Q: What does r2SCAN+rVV10 give for Zr9Sc4S24 in P-3m1, trigonal?
A: The volumetric mass density is 3.51 g/cm^3, the E_hull (compound itself excluded from the hull) is 32 meV per atom and the E_coh is 5.78 eV per atom.

Q: What does r²SCAN give for Pd3Li5H5 in P4/mmm, tetragonal?
A: The modulus of elasticity in shear is 29 GPa and the Young's modulus is 72 GPa.